Simulation summary

hexagonal ScRh3 (space group P6_3/mmc) / PBEsol / electron-phonon resistivity at 300 K 16.0 μΩ·cm
hexagonal MgRh5 (space group P-62m) / N12 / mean density of states in a window of roughly ±0.2 eV centred on EF 1.292 states/eV per atom
tetragonal Sr2TeH2 (space group I4/mmm) / PET-MAD-S 1.6+D3(BJ) (machine-learned potential) / C44 24.56 GPa / ν (Hill average) 0.206 / longitudinal acoustic velocity (polycrystalline average) 4.060 km/s / polycrystalline transverse sound velocity 2.470 km/s / θD from the mean sound velocity 289.9 K
orthorhombic VRh (space group Cmmm) / vdW-DF (remark: without LO-TO splitting) / highest-frequency Γ mode without LO–TO splitting 292 cm^-1
tetragonal BaPtZn2Ga (space group I4mm) / MS0 / mean density of states in a window of roughly ±0.2 eV centred on EF 0.490 states/eV per atom
rhombohedral Cs4STe (space group R-3m) / HSE06 / computed minimum direct band gap 2.805 eV / directionally averaged hole effective mass (harmonic mean) 2.336 m0
tetragonal BaSrTe2 (space group P4/mmm), -2% [001] uniaxial strain / WC / computed bandgap energy 1.78 eV
γ-indium(II) selenide (space group R3m), shear strain of +3% between the [1-100] and [0001] directions / PBEsol+D3 / lowest optical-branch frequency at the BZ center (negative for an imaginary mode) 39.54 cm^-1